## SrTa2O6 (strontium metatantalate) [P4/mmm]
GGA-PBE results
ΔEf: -3.0 eV/atom

## CaCoGe [P4/nmm]
r²SCAN results
ΔEf: -0.4 eV/atom

## Nb3Mo [Cmmm]
r²SCAN results
ΔEf: 0.0 eV/atom

## Mg7Ag [P4/mmm]
r²SCAN results
ΔEf: 0.0 eV/atom

## KMgBi [P4/nmm]
GGA-PBE results
ΔEf: -0.5 eV/atom

## YPtGe [Imm2]
r²SCAN results
ΔEf: -1.2 eV/atom

## ZrMnGe [Pnma]
GGA-PBE results
ΔEf: -0.6 eV/atom

## BeB2O4 [P-42m]
r²SCAN results
ΔEf: -2.6 eV/atom

## PrInN2 [Pna2_1]
GGA-PBEsol results
ΔEf: -0.6 eV/atom

## T′-lanthanum cuprate
r²SCAN results
ΔEf: -2.9 eV/atom

## Nb2Pb15S3 [P-6m2]
r²SCAN+rVV10 results
ΔEf: -0.3 eV/atom

## GdNb4Ge [Cmcm]
r²SCAN results
ΔEf: -0.3 eV/atom

## MgMn6In2Ga2Sn2 [P6/mmm]
r²SCAN results
ΔEf: -0.1 eV/atom

## CaCO3 [P-1], no spin
r²SCAN+rVV10 results
ΔEf: -2.5 eV/atom
observed: CaCO3 (limestone (calcite), R-3c): formation enthalpy -2.5017 eV/atom (298.15 K)

## LiIO4 [P21/c]
rev-vdW-DF2 results
ΔEf: -0.8 eV/atom

## ZrPtC [F-43m]
r²SCAN results
ΔEf: -0.2 eV/atom

## NaPt2As2 [P2_1/m]
r²SCAN results
ΔEf: -0.4 eV/atom

## Zr2Be3Zn [P6_3/mmc]
r²SCAN results
ΔEf: -0.2 eV/atom

## Li3Bi (lithium bismuthide) [R3m]
r²SCAN results
ΔEf: -0.6 eV/atom
observed: Li3Bi (Fm-3m): formation enthalpy -232.3 kJ/mol, or -0.6019 eV/atom

## ordered Zr0.5Ti0.5Se2 [P2/m]
r²SCAN+rVV10 results
ΔEf: -1.4 eV/atom

## Cs2NiPdCl6 [P-6m2]
r²SCAN+U results
ΔEf: -1.4 eV/atom

## Zn3FeS4 [P-4m2]
r²SCAN results
ΔEf: -0.9 eV/atom

## TcMn6Ir6 [P4/mmm]
r²SCAN results
ΔEf: -0.4 eV/atom

## CsMnPdF6 [P4_1]
r²SCAN+rVV10 results
ΔEf: -2.5 eV/atom

## ScCrP [Pnma], spin polarization neglected
r²SCAN results
ΔEf: -0.9 eV/atom

## Na2CoGaO4 [R-3m]
r²SCAN+U results
ΔEf: -1.8 eV/atom

## LiBi [P4/mmm]
r²SCAN results
ΔEf: -0.4 eV/atom

## Sc2In3Pb3 [P-4m2]
r²SCAN results
ΔEf: -0.2 eV/atom

## β-Fe2O(PO4)
r²SCAN results
ΔEf: -2.0 eV/atom

## NaNi2TeO6 [Ama2]
r²SCAN+rVV10 results
ΔEf: -1.3 eV/atom

## ScCr2Si6 [C222]
r²SCAN results
ΔEf: -0.2 eV/atom

## CoFeF8 [P-1]
r²SCAN+U results
ΔEf: -1.9 eV/atom